DFT results

At the G0W0+BSE level, Pb2ClF5 (space group I4mm) shows a lowest direct exciton binding energy of 1.843 eV, an E_opt (first bright exciton) of 3.639 eV and a n(589 nm) with excitonic effects of 1.863. At the HSE06+BSE level, PSF3 (space group Pmn21) (at 1 GPa) shows a lowest direct exciton binding energy of 2.294 eV, an E_opt (first bright exciton) of 4.022 eV and a n(589 nm) with excitonic effects of 1.637. According to HSE06+BSE, KHgBiBr3Cl3 (space group P1) has a lowest direct exciton binding energy of 0.887 eV, an E_opt (first bright exciton) of 2.897 eV and a n(589 nm) with excitonic effects of 2.217. In the lab, BaZnF4 (Cmc21) shows a refractive index of 1.5155 (single crystal, middle principal value, along polar a axis (A21am setting)). According to HSE06+BSE, BaZnF4 (space group Cmcm) has a lowest direct exciton binding energy of 1.162 eV and a n(589 nm) with excitonic effects of 1.593.